Calculations on MoVS2Se2 in P-6m2 with r2SCAN+rVV10 yield a lattice constant a of 3.247 Å and a lattice constant c of 12.57 Å.
With DFT-PBEsol, we obtain for the (100) Co5Ni4Pt4 surface in I4/m (slab thickness = 9.2 Å) a surface energy of 2.55 J/m2.
With PET-OMat-S+D3(BJ) (machine-learned potential), we obtain for a neutral Se vacancy (site 7 of 7) in In4Ga4SSe7 in P1 (32-atom cell, from the pure elements) a defect formation energy of 2.12 eV.
Calculations on CrCo5 in Amm2 with DFT-PBEsol (remark: doubtful) yield an energy of formation of 0.03 eV/atom.
Calculations on C7Hf2Zr5 in R-3m with OFR2 yield a density of states within about 0.4 eV of the Fermi level of 0.152 states/eV per atom.
Calculations on the (010) Ge3Ni2Zr2 surface in Cmcm (slab thickness = 8.5 Å) with DFT-r2SCAN yield a surface energy of 0.87 J/m2.
With DFT-PBEsol, we obtain for Y_i× in In3NiSi2Y3 in P31m (vs. pure elements, 27 atoms/cell) a defect formation energy of 4.25 eV.
With HSE03, we obtain for AsIn7N3P3 in Cm a density of states within about 0.4 eV of the Fermi level of 0.029 states/eV per atom.